DFT results

trigonal TiMo3Se2Te6 (P3m1), chlorine replacing tellurium (Cl(Te)) (site 1 of 6), 1 in every 18 substituted
functional: r²SCAN+rVV10
DOS within ~0.4 eV of EF: 0.435 states/eV per atom

Ni3Au3Te8 (R-3m), In substituting for Au (6-fold site), 1 in 6
functional: r2SCAN meta-GGA
DOS within ~0.4 eV of EF: 0.576 states/eV per atom

tetragonal BaPdRhGe2 (I-4m2), gold replacing palladium (Au(Pd)), 1 in every 5 substituted
functional: SG4
DOS within ~0.4 eV of EF: 0.656 states/eV per atom

monoclinic Ca2CdAuZn4 (Pm)
functional: r2SCAN meta-GGA
DOS within ~0.4 eV of EF: 0.493 states/eV per atom
energy relative to the composition-weighted average of CaAuZn2 and CaCdZn2 in their Cmcm forms: 15.31 meV atom⁻¹

cubic Laves phase NbCr2, sodium replacing niobium (Na(Nb)), 1 in every 8 substituted
functional: DFT (PBEsol)
DOS within ~0.4 eV of EF: 0.878 states/eV per atom

tetragonal Mg2Rh5GaB2 (P4/mbm), lead replacing gallium (Pb(Ga)), 1 in every 4 substituted
functional: HSE06 hybrid DFT
DOS within ~0.4 eV of EF: 0.205 states/eV per atom

monoclinic TaW2MoS8 (Cm), neutral molybdenum-on-tungsten antisite defect (Mo(W)) (site 2 of 2), 24-site supercell
functional: HSE06+D3(BJ)
DOS within ~0.4 eV of EF: 0.180 states/eV per atom

cubic AuZn (P213)
functional: HSE06 hybrid DFT
DOS within ~0.4 eV of EF: 0.212 states/eV per atom

Hf2VC3 (I4/mmm)
functional: HSE06 hybrid DFT
DOS within ~0.4 eV of EF: 0.269 states/eV per atom

Y4Ag3Ga (R-3m), neutral Ag vacancy (site 1 of 2), 32-atom cell
functional: HISS
DOS within ~0.4 eV of EF: 0.561 states/eV per atom

1T-HfTe2 (P-3m1), Sc substituting for Hf, 1 in 9
functional: DFT-LDA
remark: doubtful
DOS within ~0.4 eV of EF: 0.244 states/eV per atom

BaScAs (P4/nmm), Sb substituting for As, 1 in 8
functional: DFT (PBEsol)
DOS within ~0.4 eV of EF: 1.095 states/eV per atom

PdZrWSe6, sheet
functional: HSE06 hybrid DFT
DOS within ~0.4 eV of EF: 0.170 states/eV per atom

orthorhombic TiV3O8 (Immm)
functional: DFT (PBEsol)
DOS within ~0.4 eV of EF: 0.497 states/eV per atom
electron spin polarization in an energy window around EF: 76.02 %
largest atomic spin magnetic moment: 0.994 Bohr magnetons
energy relative to the composition-weighted average of VO2 and TiO2 in their Pnnm forms: 17.99 meV atom⁻¹

HfZrMoRh (P4mm)
functional: HSE06 hybrid DFT
DOS within ~0.4 eV of EF: 0.629 states/eV per atom

Pd2CuAs (Fm-3m), Ni substituting for Cu, 1 in 8
functional: BEEF-vdW
DOS within ~0.4 eV of EF: 0.473 states/eV per atom